First-principles data

transition-state theory on rev-vdW-DF2//r2SCAN+rVV10 predicts that the reaction CH(CH3)2* → H* + C3H6(g) (β-hydride elimination; the group's β H atom goes to a surface Si atom that is two bonds from its site) at the two atoms of one dimer (Si-CH(CH3)2 and Si-H) on clean Si(001)-(2×1) apart from the reaction site (2.36 nm² cell) (remark: not checked against measurements; a state with two lone dangling bonds may have a lower, spin-polarized form) has a log k (base 10, s⁻¹), 400 °C of 1.8, a log k (base 10, s⁻¹), 600 °C of 4.5, a log k (base 10, s⁻¹), 800 °C of 6.1 and a log k (base 10, s⁻¹), 1000 °C of 7.3.